Ga2O5P in P-1, no. 2 by r2SCAN meta-GGA => average self-force constant of Ga 253 N/m, average self-force constant of P 1008 N/m, average self-force constant of O 336 N/m
Zn2Ba3P4 in C2/m, no. 12 by r2SCAN+rVV10 => average self-force constant of Ba 75 N/m, average self-force constant of Zn 75 N/m, average self-force constant of P 103 N/m
SnAg2BaSe4 in I222, no. 23 by r2SCAN+rVV10 => average self-force constant of Ag 55 N/m, average self-force constant of Ba 52 N/m, average self-force constant of Sn 199 N/m, average self-force constant of Se 100 N/m
L12 MgAg3 in Pm-3m by r2SCAN meta-GGA => average self-force constant of Mg 63 N/m, average self-force constant of Ag 71 N/m